Calculated properties

According to r2SCAN, Cs2N3Br (P4/mbm) has an electron effective mass m* of 0.71 m0.
According to rVV10, C30H12O4 (P-1) (at 6 GPa) has an electron effective mass m* of 1.97 m0.
At the PBEsol level, zircon-type LuVO4 (I41/amd) shows an electron effective mass m* of 1.09 m0.
According to rVV10, n-butane (C4H10) (at p = 2 GPa) (remark: doubtful) has an electron effective mass m* of 1.74 m0.